When the reaction O-H* + Hf(MeCp)2Me2 → O-Hf(MeCp)2Me* + CH4 (Hf(MeCp)2Me2 = dimethylbis(methylcyclopentadienyl)hafnium) on amorphous TiO2 with 4.1 OH per 100 Å² of surface (lateral cell area: 1.46 nm²) is calculated with HSE06-D3(BJ)//r2SCAN+rVV10 (remark: r2SCAN+rVV10 missed its lab check on barriers; one patch of a glass that a learned potential made), the activation energy Ea referenced to the adsorbed state is 0.39 eV and the transition-state energy relative to the separated reactants is -1.13 eV. We ran PBEsol on r2SCAN+rVV10 geometries on Zn_Al substitutional defect at the 180° DW on (21-30) in wz-AlN (IDB* wall with one kink per 2.5 unit cells, moving by kink propagation, q = -1, wall area per defect 82 Å²) (remark: not checked against measurements; uncorrected for its images' field, which can attract the wall) and found that its migration barrier for the domain-wall step through the defect, easier direction is 0.855 eV, its Eb (wall step through the defect, harder direction) is 0.860 eV, its overall DW propagation barrier across the defect site (easier direction) is 1.068 eV and its overall migration barrier of the domain wall past the defect in the harder direction is 1.105 eV.